When NaZnAs (P4/nmm) (+2.25% biaxial strain in the (001) plane, other dimensions held) is calculated with r2SCAN, the lowest zone-center optical phonon frequency (negative if imaginary) is 66.61 cm^-1. We ran Stillinger-Weber (force field) on wurtzite CdTe (-1% isotropic strain within the (0001) plane) and found that its lowest zone-center optical phonon frequency (negative if imaginary) is 53.45 cm^-1.